Simulation summary

ThPd<sub>2</sub>Ge<sub>2</sub> (I4/mmm) | DFT (PBEsol) | DOS within ~0.2 eV of E<sub>F</sub> 0.452 states/eV per atom
PtHg (P4/mmm) | WC | DOS within ~0.2 eV of E<sub>F</sub> 0.271 states/eV per atom | average v<sub>F</sub> 10.38 10⁵ m/s
SrMg<sub>2</sub>Ag (001) surface (Cmcm), thickness t = 8.4 Å | mTASK | DOS within ~0.2 eV of E<sub>F</sub> 0.422 states/eV per atom
Cu<sub>4</sub>Al (10-11) surface (P-3m1), thickness t = 9.0 Å | DFT (r2SCAN) | DOS within ~0.2 eV of E<sub>F</sub> 0.367 states/eV per atom
NiBi (Cmcm), (100) surface, 5.5 Å film | DFT-LDA (remark: doubtful) | DOS within ~0.2 eV of E<sub>F</sub> 0.572 states/eV per atom
Nb<sub>2</sub>Cu, (101)-oriented film, approximately 8 Å thick, with Ag on the outermost Cu sites | DFT (r2SCAN) | DOS within ~0.2 eV of E<sub>F</sub> 1.095 states/eV per atom
Ti<sub>4</sub>TaRu<sub>5</sub> (110) surface (P4/mmm), thickness t = 6.5 Å | hybrid DFT (HSE06) (remark: doubtful) | DOS within ~0.2 eV of E<sub>F</sub> 0.507 states/eV per atom
GaSb (I-4m2) | hybrid DFT (HSE06) | DOS within ~0.2 eV of E<sub>F</sub> 0.332 states/eV per atom | average v<sub>F</sub> 13.98 10⁵ m/s
Ti4FeRh (P4/mmm) | hybrid DFT (HSE06) | DOS within ~0.2 eV of E<sub>F</sub> 0.523 states/eV per atom
PdZn3 (Pm-3m) | OFR2 | DOS within ~0.2 eV of E<sub>F</sub> 0.284 states/eV per atom | average v<sub>F</sub> 11.78 10⁵ m/s
CaTi<sub>2</sub>Ir<sub>2</sub> (100) surface (I4/mmm), thickness t = 8.4 Å | HSEsol+SOC | DOS within ~0.2 eV of E<sub>F</sub> 0.512 states/eV per atom
ScAuSn (10-10) surface (P6<sub>3</sub>mc), thickness t = 11.8 Å | HSEsol | DOS within ~0.2 eV of E<sub>F</sub> 0.286 states/eV per atom
Ti<sub>3</sub>Nb<sub>2</sub> (I4/mmm) | DFT (PBEsol) | DOS within ~0.2 eV of E<sub>F</sub> 1.651 states/eV per atom | modulus of rigidity (Hill average) 24.84 GPa | E<sub>VRH</sub> 70.27 GPa | elastic tensor component C<sub>11</sub> 175.9 GPa | elastic tensor component C<sub>12</sub> 120.4 GPa | elastic tensor component C<sub>13</sub> 112.5 GPa [experiment: Ti0.6Nb0.4 (alloy, Im-3m): Young's modulus = 80 GPa]
WAl (100) surface (P4/nmm), thickness t = 13.0 Å | rev-vdW-DF2 | DOS within ~0.2 eV of E<sub>F</sub> 0.546 states/eV per atom
Cr8Ru (I4/mmm) | HSE12 | DOS within ~0.2 eV of E<sub>F</sub> 0.519 states/eV per atom
MoPtPdNi (P4mm) | DFT (PBEsol) | DOS within ~0.2 eV of E<sub>F</sub> 0.845 states/eV per atom | average v<sub>F</sub> 4.049 10⁵ m/s | modulus of rigidity (Hill average) 97.75 GPa | E<sub>VRH</sub> 259.4 GPa | elastic tensor component C<sub>11</sub> 418.4 GPa | elastic tensor component C<sub>12</sub> 127.2 GPa